DFT results

1. cubic Y2O3 (Ia-3), Al on Y's site next to Al on Y's site, charge -1, spin 1/2, on the Y site with 6 O at a mean 2.28 Å and the Y site with 6 O at a mean 2.28 Å, about C1 symmetry, nucleus: Y with 6 O at 2.21 to 2.41 Å, with the most spin: PBEsol on HSE06 geometries (remark: hardly checked against measurements for such a metal; the orbital term is left out, and may be large; the isotropic part lacks core polarization) ⁸⁹Y isotropic hyperfine coupling constant -47.3 MHz, Y-89 axial HFCC b (A∥ = a_iso + 2b) -3.60 MHz